Formula; System; Functional; Remark; Result
clean Ta(110) surface; "Cl atom (in Cl3Hf; bonded to Hf) of the adsorbed product of the step HfCl4 → HfCl3* + Cl*, adsorbed at an areal density of 0.81/nm²"; r2SCAN on r2SCAN+rVV10 geometries; the product may have lower forms; Bader atomic charge q(Cl) in the electronic ground state -0.65 e
hydroxylated monoclinic HfO2(-111) with 2.3 terminal and 2.3 bridging OH/nm²; "reaction O-H* + O-AlMe(OiPr)* → (O)2Al(OiPr)* + CH4 (later ligand exchange; following O-H* + AlMe2(OiPr) → O-AlMe(OiPr)* + CH4; the grafted Al is bonded to one O and one OH of the surface), surface supercell of 1.31 nm²"; HSE06-D3(BJ)//r2SCAN+rVV10; not checked against measurements; "overall reaction energy, products separated 0.94 eV; reaction energy to the adsorbed products, before desorption 0.70 eV; E_des of the gaseous product 0.23 eV"
the aqueous cleavage of the Al-O bond of Al(OH)2(H2O)-OSi(OH)3 (a cluster model of a silicate of Al) by two HF; 3 further explicit waters, etchant at 1 mol/L, its parts already together, a path on which the metal first binds the new group; ωB97M-V/C-PCM//B3LYP-D4; "this method missed its lab check; includes the metal's uptake of water; the metal may hold too few waters; forms with a further bridge, which can be much lower, were left out"; product-complex free energy at 25 °C, referenced to the free reactants -90.1 kJ/mol
elementary step Mo(acac)3* → Mo(CH3C(O)CC(CH3)O)(acac)2* + H* on Mo(110) with 4.6 CH3 nm⁻² preadsorbed; 1.75 nm² cell, acac: acetylacetonate; RPBE//rev-vdW-DF2; -; TS energy shift, covered minus clean surface, gas-referenced 4.10 eV
reaction Ru(CH3)Cp(CO)2* → Ru(CH3)Cp(CO)* + CO* on Ru(0001) precovered with 1.9 (Cp) per nm²; A = 1.59 nm²; RPBE//rev-vdW-DF2; "the reactant is unbound in this method, so this means little; the top lies below the separated reactants or products"; activation energy (Ea) relative to the adsorbed reactant state -0.01 eV
bare 4H-SiC(11-20) surface; etch step SF6(g) → 4 F (each on 1 Si) + SF2 (on 1 C) (SF6 breaking its S-F bond), cell area 1.07 nm²; rev-vdW-DF2//r2SCAN+rVV10; "not checked against measurements; a spin crossing wasn't calculated"; "energy barrier from the adsorbed state 0.06 eV; energy of the transition state relative to the isolated reactants -0.17 eV; overall activation energy, taken as the largest climb from any state to a later one 0.06 eV"
N vacancy in the near-interface region of SiO2 on polar-face GaN; 5.9 Å deep in GaN from interface 2, the N-polar (000-1) face of GaN in contact with SiO2, 4-fold Ga coordinated; r²SCAN; "one site in one model; the same calculation in HSE06 missed its lab check"; thermodynamic charge-state transition energy (+1/0) from the valence band top of GaN 2.29 eV
rock salt Zn0.67Mg0.33O with Ca on 4.17% of the cation sites; stress-free, one quasi-random Zn30Mg16Ca2O48 cell; r2SCAN+rVV10; this method missed its lab check; total energy relative to the wurtzite structure -0.2 meV per formula unit
alpha-GaN; As_N-B_Ga complex, charge +1, spin 1/2, about Cs symmetry, nucleus: Ga with 3 N at 1.92 to 1.93 Å and 1 As at 2.31 Å, 2.31 Å from the atom with the most spin, mean of 2 alike; HSE06; the isotropic part lacks core polarization; "⁶⁹Ga isotropic hyperfine coupling -34.8 MHz; b(⁶⁹Ga) (axial hf term, A∥ = a + 2b) 4.71 MHz"
beta-Si3N4; Al_Si-C_Si complex, overall spin moment 0 μB when the defect charge is -1, 1 μB when it is -2; HSE06; "the pair isn't bound at some charges; such barriers missed their lab check, and real ones can be far lower"; classical barrier for electron capture at charge state -1 (configuration-coordinate diagram) 0.20 eV
SiO2 (amorphous, OH coverage 4.1 nm⁻²); reaction O-H* + SiMe4 → O-SiMe3* + CH4 (first ligand exchange), simulation cell of area 1.45 nm²; HSE06-D3(BJ)//r2SCAN+rVV10 with a ωB97M-V cluster correction; "r2SCAN+rVV10 missed its lab check on barriers; one patch of a glass that a learned potential made; the reference surface relaxed to a lower form"; "activation energy, greatest rise from a minimum to a saddle point 1.67 eV; ΔE‡ relative to separated reactants 0.98 eV; reverse-direction barrier height, max rise from a minimum to a saddle 2.81 eV; overall Ea (max. rise from any state to a later state, incl. desorption) 1.67 eV"
reaction Rh(Me-amd)(CO)2* → Rh(CH3NC(CH3)NCH2)(CO)2* + H* on Rh(111); Me-amd: N,N'-dimethylacetamidinate; harmonic transition-state theory on optB88-vdW//rev-vdW-DF2; "the same calculation in rev-vdW-DF2 missed its lab check on barriers; a ligand is bound by another atom than usual"; "200 °C forward rate constant, log10(k/s⁻¹) 7.8; 300 °C forward rate constant, log10(k/s⁻¹) 8.9; 400 °C forward rate constant, log10(k/s⁻¹) 9.7"